hybrid DFT (HSE06) predicts that an O vacancy holding one H (charge 0; as H on metal; the missing O was bonded to 2 In, 1 Ga and 1 Zn; nearest metals In at 2.1 Å, Zn at 2.2 Å, In at 2.3 Å, Ga at 3.2 Å and Ga at 3.4 Å) in amorphous InGaZnO4 cooled from the melt at 270 K/ps (remark: not checked against measurements; a learned potential made the glass; it may ionize in a larger cell) has an energy above the average of the two neighbouring charge states (positive values indicate a form that is never stable) of 0.98 eV.